Simulation summary

| crystal | system | method | remark | result |
|---|---|---|---|---|
| α-cristobalite SiO₂(101) slab terminated by 4.9 single Si–OH groups per nm² of surface | etch step (*O)3TiF + HF(g) + H2O(g) → (*O)2TiF2···*OH + H2O(g) (HF adding across the Ti-O back bond, with H2O as the proton's relay; Ti in place of the reacting Si atom), 1.63 nm² supercell | HSE06-D3(BJ)//r2SCAN+rVV10 | - | calculated Eg of the thin slab before reaction, surface states included 6.39 eV; highest occupied level of the slab relative to the vacuum level before reaction -9.16 eV; slab conduction band minimum (CBM) including surface states, relative to vacuum, before reaction -2.77 eV; calculated electronic gap of the thin slab model at the TS geometry, counting surface states 5.99 eV; calculated thin-slab E_gap incl. surface states after reaction and desorption of any volatile product 5.82 eV; highest occupied energy level of the slab relative to vacuum after the reaction step and removal of any gaseous product -9.28 eV |
| InGaZnO₄ in the amorphous phase | O atom (neighbours In at 2.08 Å (which has 5 O), In at 2.17 Å (5 O), In at 2.19 Å (5 O), Zn at 2.25 Å (5 O); 2.54 Å from the defect) at an O vacancy (charge +1; the missing O was bonded to 3 In and 1 Ga; nearest metals In at 2.1 Å, In at 2.3 Å, Ga at 2.3 Å, In at 2.5 Å and Ga at 3.4 Å) | r2SCAN | not checked against measurements; a learned potential made the glass; it may ionize in a larger cell; this form is never the stable one in HSE06 | Fermi contact coupling A_iso of ¹⁷O -70.3 MHz; smallest-magnitude principal value of the ¹⁷O hyperfine tensor -65.3 MHz; ¹⁷O hyperfine principal value (intermediate in magnitude) -66.4 MHz; principal value of A(¹⁷O) with the largest magnitude -79.3 MHz |